Computed values

transition-state theory on ωB97M-V//r²SCAN+rVV10 predicts that the reaction O-[C5H13O2Si]* + Hf(OtBu)4 → O-Hf(OtBu)3* + [C5H13O2Si]OtBu* (Hf(OtBu)4 = tetrakis(tert-butoxo)hafnium) at a full inhibitor layer of trimethoxy(propyl)silane (bound by Si(nPr)(OMe)3 + H* → SiC5H13O2* + CH4O; 2.5 per nm²), less one molecule per cell, on amorphous HfO$_2$ film surface with an areal OH density of 6.7/nm² (1.19 nm² cell, gas at 10 Pa) (remark: not checked against measurements; an unconfirmed saddle; crowded by its periodic images; one patch of a glass that a learned potential made; with estimated vibrations) has a log10 of the first-order rate constant for reaction of the adsorbed species, in s⁻¹, at 250 °C of -4.2.

rev-vdW-DF2//r²SCAN+rVV10 gives the reaction Ru(tmm)(CO)3 → Ru(tmm)(CO)2* + CO (Ru(tmm)(CO)3 = tricarbonyl(trimethylenemethane)ruthenium) at a full inhibitor layer of (dimethylamino)trimethylsilane (bound by SiMe3(NMe2) + H* → SiC3H9* + C2H7N; 2.7 per nm²), less one molecule per cell, on native oxide of molybdenum, modeled as amorphous MoO$_3$ with 4.1 OH per nm² (1.46 nm² cell) (remark: not checked against measurements; one patch of a glass that a learned potential made) a ΔE$_r$ for forming the adsorbed products from the non-interacting reactants of 0.48 eV and a net reaction energy with reactants and products at infinite separation of 0.63 eV.

RPBE on r²SCAN geometries predicts that Cu hopping between interstitial positions in tetragonal iridium oxide (P4$_2$/mnm) (remark: not checked against measurements; a structure wasn't relaxed in its final electronic state) has an E$_m$ along [001] of 0.07 eV, a migration energy for three-dimensional diffusion of 2.42 eV and a solution energy at the highest saddle point, relative to bulk Cu of 3.16 eV.

ωB97X-D3(BJ) predicts that the entrance-channel complex of the gas-phase HfCl$_4$ + Si(NH$_2$)$_4$ → Hf(NH$_2$)Cl$_3$ + SiCl(NH$_2$)$_3$ reaction (singlet; second reactant: a molecular model of an amino group; surface modeled: silicon nitride) has a Si-Cl internuclear distance for the bond formed in going from reactants to products of 3.45 angstrom and a Mayer bond order (MBO) of the Si–Cl bond created during the reaction of 0.05.

ωB97M-V//ωB97X-D3(BJ) predicts that the gas-phase dissociation cyclohexene⁺ → C6H9 (SMILES [CH]1C=CCCC1) + H⁺ (remark: not checked against measurements) has a dissociation energy at 0 K of 8.35 eV.

ωB97M-V//ωB97X-D3(BJ) gives the gas-phase dissociation MoH2Cl4⁻ (rearranged) → MoH2Cl3⁻ + Cl (remark: not checked against measurements; unsure, as CCSD(T) disagrees) a dissociation energy at 0 K of 3.38 eV.

optB88-vdW//r²SCAN+rVV10 predicts that the reaction MoCl5 → MoCl4* + Cl* at a full inhibitor layer of pyridine (bound by pyridine → C5H4N* + ½ H2; 4.7 per nm²) on clean Cu(111) (1.48 nm² cell) (remark: not checked against measurements; from a constrained structure, not a true saddle; the inhibitors move aside, over an unknown barrier; the top may be a constrained point on the way into the layer) has an apparent barrier (transition state vs. separated reactants) of -0.76 eV and a transition-state destabilization by the inhibitor (positive if raised), inhibited minus uninhibited surface at their respective best sites of 1.68 eV.

ωB97X-D3(BJ) predicts that gaseous NC4H8 (name: the neutral radical of the pyrrolidino ligand) has a ZPE of 3.161 eV.

scalar-relativistic r²SCAN predicts that an isolated system of one neutral boron atom and one neutral molybdenum atom (lowest electronic state found, spin-unrestricted) has a S² expectation value at an internuclear distance of 0.125 Å of 0.75, a S² expectation value at an internuclear distance of 0.15 Å of 0.75, a S² expectation value at an internuclear distance of 0.2 Å of 0.75, a S² expectation value at an internuclear distance of 0.25 Å of 0.75, a S² expectation value at an internuclear distance of 0.3 Å of 0.76 and a S² expectation value at an internuclear distance of 0.35 Å of 0.75.

HISS gives Pd$_{\mathrm{Al}}$ in alpha-aluminum oxide (R$\bar{3}$c) (net spin 0 μB at charge +1 and 1 μB at charge 0) (remark: this method missed its lab check) a trap level E$_t$ − E$_v$ (+1/0) of 3.29 eV and a trap depth E$_c$ − E$_t$ (+1/0) of 6.16 eV.

r2SCAN predicts that the V$_{\mathrm{Ga}}$–H$_{\mathrm{i}}$ center in monoclinic IGZO (P2/m) (with its cations ordered, net spin 1 μB at charge -1 and 0 μB at charge -2) (remark: one charge is never the lowest (negative U); such energies were too low in their lab check) has a vertical emission energy for radiative electron capture at charge state -1 of 0.62 eV, a vertical excitation energy from the defect level to the CBM, initial charge state -2 of 1.51 eV, a vertical emission energy for radiative hole capture at charge state -2 of 0.29 eV and a vertical photoionisation energy for hole release from charge state -1 of 1.17 eV.

rev-vdW-DF2//r²SCAN+rVV10 predicts that the removal of one surface atom as SiF2(g) on Si(111) with top-site Cl termination (one Cl per top Si atom) and 5.2 F per nm² substituted for Cl (1.15 nm² cell) (remark: not checked against measurements; an upper bound; its electronic state is in doubt) has a lowest removal energy found among the sites, with any ligands supplied by the surface of 4.44 eV.

ωB97M-V//ωB97X-D3(BJ) predicts that the gas-phase dissociative ionization e⁻ + AlMe2(SH) → AlMe2 + SH⁺ + 2 e⁻ (remark: not checked against measurements) has a thermochemical onset at 0 K of 14.67 eV.

ωB97M-V//ωB97X-D3(BJ) predicts that gaseous Ru(C6H6)(C4H6)⁻ (anion of: (benzene)(butadiene)ruthenium) (remark: the ion is at best metastable) has a spin multiplicity of the ground state of 2.

HSE06 on r²SCAN geometries gives an O atom (bonded to 3 In and 1 Zn at 2.05 to 2.32 Å) in amorphous In-Ga-Zn oxide (In:Ga:Zn = 2:1:2) (defect-free, quenched sample 1) (remark: such values missed their lab check; a learned potential made the glass) a ¹⁷O quadrupole coupling C_Q (eQV_zz/h) of -3.10 MHz.

RPBE on r²SCAN geometries predicts that the intrinsic stacking fault on the (111) plane of an fcc Cu$_{0.917}$Zn$_{0.083}$ random solid solution (without segregation) (remark: the same calculation in r2SCAN missed its lab check) has a SFE of 24.8 mJ/m².